DFT results

compound & symmetry & system & theory & remark & result \\
\hline
bilayer of a-HfO2 on top of a-InGaZnO4 & - & O vacancy (charge +2; 1.8 Å into the amorphous HfO2 from the interface; nearest its centre are O at 1.8 Å, Hf at 2.2 Å and O at 2.4 Å) in a stack & PBEsol on HSE06 geometries & atoms' shifts narrowly missed their lab check; one small model of the interface & defect-induced O 1s BE shift in the initial-state approximation (one atom, 3.3 Å from the defect center) 0.30 eV; defect-induced O 1s BE shift in the initial-state approximation (one atom, 3.4 Å from the defect center) 0.33 eV; defect-induced O 1s BE shift in the initial-state approximation (one atom, 3.5 Å from the defect center) 0.45 eV; defect-induced Hf 4f BE shift in the initial-state approximation (one atom, 3.6 Å from the defect center) 0.65 eV; defect-induced Hf 4f BE shift in the initial-state approximation (one atom, 3.7 Å from the defect center) 0.32 eV \\
reaction Ni(Cp)* + H* → Ni* + CpH* on Al-terminated NiAl(100) & - & - & harmonic transition-state theory on r2SCAN+rVV10//rev-vdW-DF2 & the same calculation in rev-vdW-DF2 missed its lab check on barriers; the saddle is only one stage's, and another may be higher; DFT didn't follow the whole path & log10(kf/s⁻¹) at 200 °C, per site at unit coverages -10.1; log10(kf/s⁻¹) at 300 °C, per site at unit coverages -6.6; log10(kf/s⁻¹) at 400 °C, per site at unit coverages -4.0; log10 of the reverse rate constant in s⁻¹ at 300 °C, per site at unit coverages 0.1 \\
Ru2Si & Pnma & free-standing 0.2 nm thick (010) film, 1 atomic layer & RPBE on rescaled r2SCAN geometries & - & maximum atomic magnetic moment 1.58 μ_B; lowest site magnetic moment (largest moment taken as positive) -0.08 μ_B; sum of local magnetic moments per 6-atom cell 6.08 μ_B \\
cubic diamond (C) & - & Ir substitutional (IrC), net spin 1 μB at charge 0 and 0 μB at charge -1 & r2SCAN + one-dimensional multiphonon theory with HSE06 coupling & from an extrapolated curve; such values missed their lab check badly, and real capture can be far faster & electron capture cross section by direct multiphonon emission at 300 K for the defect in charge state 0 3.8e-16 cm² \\